compound  system  theory  remark  result
gas-phase dissociative ionization e⁻ + MoCp2Cl → MoCpCl⁺ + Cp + 2 e⁻  -  ωB97M-V//ωB97X-D3(BJ)  not checked against measurements  thermodynamic threshold (T = 0 K) 10.25 eV
bare copper(111)  reaction [C2H3O2]* + HfI4 → I* + [C2H3O2]HfI3* at a full inhibitor layer of acetic acid (bound by AcOH → C2H3O2* + ½ H2; 6.7 per nm²), supercell area of 1.48 nm²  rev-vdW-DF2//r2SCAN+rVV10  not checked against measurements; the top may be a constrained point on the way into the layer  E_TS relative to the separated reactants -0.03 eV; barrier height measured from the adsorbed state 0.34 eV
TiBr4 adsorbed on Si-terminated C54-TiSi2(111) precovered with 10.3 Cl per nm²  1.36 nm² cell  rev-vdW-DF2  this method missed its lab check on clean surfaces; the surface itself rearranges; the layer rearranges into a lower form than its reference; it may split as it lands; an adsorbed state may be short-lived; the layer has a lower arrangement that the search missed; may include a further rebuilding of the surface; it binds differently on the clean surface  ΔΔE_ads vs. clean surface (positive = weaker binding) 0.59 eV
[Ge(HO2)3(OH)3]²⁻(aq)  octahedral, singlet, ligand bound by 3 O, protonated at O ×3; ligand, in any protonation state: peroxide  ωB97M-V/SMD//B3LYP-D4 with no outer waters  -  ε_HOMO -8.914 eV; orbital energy of the possibly diffuse LUMO 0.962 eV; solvation energy from a continuum solvent model -856.4 kJ/mol; dipole moment (origin at the center of mass) 4.30 D
gas-phase reaction Si(OMe)4 + H2S → Si(OMe)3(SH) + MeOH  -  PBE0-D3(BJ)  not checked against measurements; the barrier from the reactants' complex may be much higher  H_TS − ΣH(separated reactants) at 298 K, one step 111.6 kJ/mol; entropy change from separated reactants to the transition state of one step (298 K, 1 bar) -165 J/(mol K)
(111)-oriented silicon with H termination (1 H per surface Si)  reaction Si-H* + BCl3 → Si-BCl2* + HCl (ligand exchange on a hydrogen-ended surface), simulation cell of area 1.15 nm²  r2SCAN+rVV10  -  ΔZPE‡ relative to the adsorbed pre-reaction complex -0.07 eV; ΔZPE‡ relative to the separated reactants -0.06 eV; change in zero-point energy upon adsorption, before any reaction 0.01 eV; ΔE_ZPE of reaction, separated products minus separated reactants -0.05 eV
2D Ga2S3 monolayer of the α-In2Se3 structure type  biaxial strain ε = +4%, uniform polarization switching, fixed cell  r2SCAN+rVV10  not checked against measurements  switching barrier 22.39 meV per 5-atom cell
bare Si0.5Ge0.5(100), with buckled dimers (p(2×2))  N atom (in C4H12NSi; bonded to 2 C and Si, and to Si of the surface) of reacted SiMe2(NMe2)2 (split into C4H12NSi (on Ge and Si) and C2H6N (on Si)), coverage 0.82 per nm²  HSE06 ΔSCF on r2SCAN+rVV10 geometries  not checked against measurements; one random arrangement of the alloy; other products may be lower  ΔE_b(N 1s) vs. N bound to 2 C and one Si in gaseous (CH3)2Si[N(CH3)2]2 1.51 eV
β-Si3N4(0001) surface terminated with 6.0 OH nm⁻² and 6.0 NH nm⁻²  reaction O-H* + HfCp2Me2 → O-Hf(C5H5)Me2* + CpH (HfCp2Me2 = bis(cyclopentadienyl)dimethylhafnium), supercell area of 1.50 nm²  ωB97M-V//r2SCAN+rVV10  not checked against measurements; the slab has a lower form  ΔE_r for forming the adsorbed products from the non-interacting reactants -0.76 eV; reaction energy from the separated reactants to the separated products -0.38 eV; by-product desorption energy 0.38 eV
anatase polymorph of TiO2 with substitution of 1 Ti by Zn and 2 O by F in every 8 formula units  fully optimized lattice, most stable atomic arrangement found  r2SCAN+rVV10  this method missed its lab check; these methods wrongly put other TiO2 phases below rutile  energy relative to rutile 66.7 meV per formula unit
(-111)-oriented monoclinic HfO2 after surface hydroxylation (2.3 × 10¹⁴ terminal and 2.3 × 10¹⁴ bridging OH groups/cm²)  surface Hf atom (bonded to 6 O, and to O of the adsorbate; 1.6 Å below the adsorbate-free surface's top heavy atom; one of 3 alike) beside intact adsorbed Mo(CO)6, coverage 0.76 × 10¹⁴ cm⁻²  r2SCAN on r2SCAN+rVV10 geometries  a bond of the surface opens  ground-state QTAIM charge of Hf 2.66 e; q_Bader(Hf) with the core hole (hole charge included) 2.78 e; initial-state Hf 4f7/2 CLS range over like atoms (max − min) 0.15 eV
a-Al2O3 functionalized with OH at 7.2 groups/nm²  surface O atom (bonded to H and Al, and to W of the adsorbate; 0.1 Å below the adsorbate-free surface's top heavy atom) beside intact adsorbed WF6, coverage 0.90 × 10¹⁴ cm⁻²  r2SCAN+rVV10  one small patch, and a learned potential made the glass; the surface is metastable, as it has a lower form; a bond of the surface opens  bond distance R(O–H) 0.96 Å; bond distance R(O–Al) 1.84 Å; distance from surface O to the bonded W atom of the adsorbate 2.13 Å